Relaxed structures from a DFT study of Ca on Al's site next to Zn on Al's site in AlN (P63mc)

They can include metastable forms, forms that only their symmetry keeps from distorting, and reference structures, such as a clean host or a free molecule. Many lattices were held, and may come from another functional. Learned potentials proposed many of the starting structures, and made any amorphous part.

A supercell with the defect (78 Al, 1 Ca, 80 N and 1 Zn atoms, charge +1, net moment 3 μB), relaxed in HSE06:
160
Lattice="-12.4285 0 0 6.2142 -5.3817 9.9579 -1.5536 13.4542 0" pbc="T T T"
Al -12.524 1.887 0.038
Al -9.236 1.899 0.035
Al -10.876 4.502 0
Al -7.744 4.51 0.009
Al -4.669 4.478 0.004
Al -1.576 4.506 -0.001
Al -9.305 7.146 0.009
Al -3.134 7.142 0.007
Al -6.211 7.174 0.009
Al -10.845 9.739 0.034
Al -1.606 9.745 0.028
Al -7.756 9.851 0.005
Al -4.673 9.857 0.003
Al -9.209 12.584 0.039
Al -6.222 12.562 0.006
Al -3.228 12.573 0.031
N -7.772 -0.896 1.904
N -4.67 -0.895 1.899
N -1.565 -0.891 1.911
N -9.322 1.797 1.901
N -6.223 1.786 1.889
N -3.111 1.791 1.894
N -0.003 1.798 1.905
N -10.876 4.483 1.893
N -7.769 4.488 1.906
N -4.664 4.48 1.906
N -1.552 4.481 1.894
N -9.315 7.17 1.907
N -6.214 7.174 1.915
N -3.113 7.164 1.909
N 0.002 7.175 1.895
N -10.876 9.863 1.902
N -7.768 9.866 1.906
N -4.665 9.867 1.908
N -1.554 9.853 1.91
N -10.877 -0.896 2.002
Al -10.879 0.892 2.519
Al -7.77 0.9 2.508
Al -4.665 0.899 2.49
Al -1.559 0.901 2.503
Al -9.326 3.598 2.501
Al -6.218 3.581 2.485
Al -3.105 3.585 2.484
Al 0.002 3.597 2.502
Al -10.875 6.276 2.489
Al -7.763 6.279 2.515
Al -4.666 6.272 2.502
Al -1.549 6.274 2.483
Al -9.318 8.964 2.496
Al -6.215 8.966 2.5
Al -3.113 8.963 2.488
Al 0 8.963 2.504
Al -10.885 11.661 2.52
Al -7.767 11.66 2.5
Al -4.671 11.662 2.494
Al -1.554 11.66 2.504
N -9.312 -1.799 4.409
N -6.217 -1.781 4.388
N -3.109 -1.778 4.383
N -0.012 -1.801 4.402
N -7.773 0.9 4.396
N -4.661 0.9 4.386
N -1.549 0.902 4.392
N 1.551 0.911 4.408
N -9.328 3.586 4.386
N -6.214 3.575 4.375
N -3.097 3.581 4.379
N 0.002 3.59 4.393
N -7.758 6.281 4.425
N -4.658 6.274 4.414
N -1.541 6.272 4.376
N 1.553 6.273 4.38
N -9.327 8.974 4.38
N -6.213 8.976 4.414
N -3.1 8.972 4.379
N 0.003 8.969 4.396
Al -4.659 4.456 4.946
Al -3.082 7.179 4.944
Al -4.64 9.886 4.947
Al -7.772 -0.891 4.988
Al -4.661 -0.89 4.976
Al -1.551 -0.89 4.979
Al 1.549 -0.896 4.964
Al -9.326 1.797 4.993
Al -6.215 1.789 4.984
Al -3.105 1.79 4.975
Al 0 1.8 4.989
Al -7.768 4.463 4.983
Al -1.55 4.482 4.974
Al 1.555 4.486 4.985
Al -9.336 7.182 4.982
Al -6.204 7.181 5.011
Al 0.006 7.172 4.976
Al -7.787 9.881 4.953
Al -1.55 9.867 4.982
Al 1.553 9.867 4.993
N -6.239 -3.561 6.847
N -3.064 -3.541 6.841
N -4.651 4.445 6.843
N -3.054 7.187 6.837
N 0.004 -3.587 6.883
N 3.096 -3.57 6.889
N -7.775 -0.888 6.883
N -4.657 -0.899 6.877
N -1.542 -0.882 6.876
N 1.546 -0.897 6.872
N -6.204 1.77 6.883
N -3.102 1.782 6.874
N -0.001 1.799 6.885
N 3.093 1.772 6.884
N -7.768 4.348 6.854
N -1.552 4.48 6.877
N 1.553 4.483 6.884
N -0.008 7.176 6.871
N 3.001 7.242 6.853
N -6.094 7.247 6.955
Al -4.573 6.242 7.31
Al -6.197 9.067 7.311
Zn -7.802 6.253 7.352
Al -1.533 6.272 7.449
Al -3.099 8.973 7.439
Al -6.223 -1.772 7.451
Al -3.089 -1.763 7.451
Al 0.002 -1.791 7.459
Al 3.096 -1.782 7.462
Al -7.774 0.903 7.466
Al -4.653 0.893 7.465
Al -1.544 0.902 7.467
Al 1.544 0.888 7.467
Al -6.211 3.564 7.456
Al -3.094 3.567 7.453
Al 0.004 3.586 7.471
Al 3.096 3.563 7.468
Al 1.539 6.281 7.462
Al 0.002 8.967 7.458
Al 3.092 8.983 7.459
N -4.664 -4.074 9.235
N -4.319 6.075 9.234
N -1.574 -4.493 9.359
N 1.546 -4.488 9.365
N 4.659 -4.482 9.374
N -0.006 -1.799 9.368
N 3.101 -1.79 9.369
N -6.228 -1.749 9.355
N -3.09 -1.741 9.357
N -4.656 0.904 9.369
N -1.542 0.9 9.368
N 1.537 0.877 9.372
N 4.653 0.906 9.37
N 3.064 3.533 9.372
N -6.214 3.587 9.37
N -3.079 3.551 9.36
N -0.002 3.579 9.373
N 4.374 6.111 9.4
N -1.532 6.262 9.357
N 1.498 6.267 9.366
Ca -6.177 7.203 9.694
Al 0.007 -3.582 9.951
Al 3.088 -3.578 9.955
Al -6.216 1.778 9.957

A supercell with the defect (78 Al, 1 Ca, 80 N and 1 Zn atoms, charge +1, net moment 1 μB), relaxed in HSE06:
160
Lattice="-12.4285 0 0 6.2142 -5.3817 9.9579 -1.5536 13.4542 0" pbc="T T T"
Al -12.524 1.885 0.039
Al -9.236 1.897 0.036
Al -10.876 4.502 0
Al -7.744 4.51 0.008
Al -4.668 4.477 0.004
Al -1.576 4.505 0
Al -9.306 7.147 0.009
Al -3.134 7.141 0.007
Al -6.211 7.174 0.009
Al -10.846 9.74 0.035
Al -1.606 9.743 0.03
Al -7.756 9.851 0.005
Al -4.673 9.856 0.004
Al -9.21 12.586 0.039
Al -6.222 12.562 0.006
Al -3.23 12.573 0.034
N -7.772 -0.896 1.905
N -4.67 -0.895 1.899
N -1.564 -0.891 1.912
N -9.322 1.796 1.901
N -6.223 1.786 1.889
N -3.11 1.791 1.894
N -0.003 1.797 1.905
N -10.876 4.483 1.893
N -7.769 4.488 1.906
N -4.663 4.48 1.906
N -1.552 4.481 1.894
N -9.316 7.171 1.906
N -6.214 7.174 1.915
N -3.113 7.164 1.909
N 0.002 7.175 1.895
N -10.876 9.863 1.902
N -7.768 9.867 1.905
N -4.665 9.866 1.908
N -1.553 9.853 1.91
N -10.877 -0.896 2.001
Al -10.878 0.891 2.52
Al -7.77 0.9 2.508
Al -4.665 0.899 2.49
Al -1.559 0.901 2.504
Al -9.326 3.597 2.501
Al -6.218 3.581 2.485
Al -3.105 3.585 2.484
Al 0.002 3.597 2.502
Al -10.875 6.276 2.489
Al -7.763 6.279 2.515
Al -4.666 6.272 2.502
Al -1.549 6.274 2.483
Al -9.318 8.965 2.496
Al -6.215 8.966 2.5
Al -3.113 8.963 2.489
Al 0 8.963 2.505
Al -10.886 11.662 2.52
Al -7.767 11.66 2.5
Al -4.671 11.662 2.495
Al -1.553 11.66 2.506
N -9.312 -1.799 4.41
N -6.216 -1.781 4.388
N -3.109 -1.779 4.384
N -0.012 -1.801 4.403
N -7.772 0.9 4.396
N -4.661 0.9 4.386
N -1.549 0.902 4.393
N 1.551 0.911 4.408
N -9.328 3.586 4.385
N -6.214 3.575 4.374
N -3.097 3.581 4.379
N 0.002 3.59 4.393
N -7.759 6.281 4.424
N -4.658 6.274 4.414
N -1.541 6.272 4.376
N 1.552 6.273 4.379
N -9.327 8.975 4.379
N -6.213 8.976 4.414
N -3.1 8.972 4.379
N 0.003 8.969 4.397
Al -4.659 4.456 4.946
Al -3.082 7.18 4.944
Al -4.64 9.886 4.948
Al -7.772 -0.891 4.989
Al -4.661 -0.89 4.976
Al -1.551 -0.891 4.98
Al 1.55 -0.896 4.965
Al -9.326 1.797 4.993
Al -6.214 1.789 4.984
Al -3.105 1.79 4.976
Al 0 1.8 4.99
Al -7.768 4.463 4.982
Al -1.55 4.482 4.974
Al 1.555 4.486 4.984
Al -9.336 7.182 4.981
Al -6.204 7.181 5.01
Al 0.006 7.172 4.976
Al -7.787 9.88 4.953
Al -1.55 9.867 4.983
Al 1.554 9.867 4.993
N -6.239 -3.561 6.847
N -3.064 -3.542 6.841
N -4.651 4.445 6.843
N -3.054 7.187 6.837
N 0.004 -3.587 6.883
N 3.097 -3.57 6.889
N -7.774 -0.889 6.883
N -4.657 -0.899 6.877
N -1.542 -0.883 6.877
N 1.546 -0.897 6.873
N -6.203 1.771 6.883
N -3.102 1.782 6.875
N -0.001 1.799 6.885
N 3.093 1.772 6.884
N -7.768 4.348 6.851
N -1.553 4.48 6.877
N 1.553 4.483 6.884
N -0.008 7.176 6.871
N 3 7.243 6.85
N -6.095 7.246 6.955
Al -4.574 6.242 7.309
Al -6.197 9.066 7.311
Zn -7.804 6.252 7.354
Al -1.533 6.272 7.449
Al -3.098 8.973 7.439
Al -6.223 -1.773 7.451
Al -3.089 -1.763 7.451
Al 0.003 -1.791 7.459
Al 3.097 -1.782 7.462
Al -7.774 0.903 7.466
Al -4.653 0.893 7.465
Al -1.545 0.902 7.467
Al 1.544 0.888 7.467
Al -6.212 3.565 7.455
Al -3.094 3.568 7.452
Al 0.004 3.586 7.471
Al 3.097 3.563 7.467
Al 1.54 6.281 7.46
Al 0.002 8.967 7.458
Al 3.092 8.982 7.458
N -4.662 -4.079 9.235
N -4.322 6.079 9.233
N -1.573 -4.493 9.359
N 1.546 -4.489 9.365
N 4.66 -4.484 9.374
N -6.227 -1.752 9.355
N -0.005 -1.799 9.368
N 3.102 -1.791 9.369
N -3.09 -1.743 9.357
N -4.656 0.904 9.369
N -1.542 0.9 9.368
N 1.537 0.877 9.372
N 4.653 0.905 9.371
N 3.063 3.533 9.372
N -6.215 3.588 9.37
N -3.08 3.553 9.36
N -0.003 3.579 9.373
N 4.365 6.106 9.392
N -1.533 6.262 9.357
N 1.498 6.266 9.365
Ca -6.19 7.194 9.697
Al 0.007 -3.582 9.952
Al 3.089 -3.578 9.955
Al -6.216 1.778 9.957
